## the product complex of the gas-phase ligand exchange InF3 + SiCl4 → InClF2 + SiCl3F, singlet
ωB97X-D3(BJ) results
r(In–F) of the scissile bond: 2.36 angstrom
Mayer bond order for the indium–fluorine bond that undergoes cleavage in the reaction: 0.14
r(Si–Cl) of the scissile bond: 5.15 angstrom
Mayer bond order for the silicon–chlorine bond that undergoes cleavage in the reaction: 0.00
d(In–Cl) for the bond formed by the reaction: 2.28 angstrom
Mayer bond order (MBO) of the In–Cl bond created during the reaction: 1.07